Calculated properties

r2SCAN+rVV10 predicts that MgAg$_{4}$Bi$_{2}$ [C2/m] (no spin) has a volume of 22.2 Å³ per atom.

r2SCAN+rVV10 predicts that MnSb$_{2}$Se$_{4}$ [R$\bar{3}$m] has a volume of 25.2 Å³ per atom.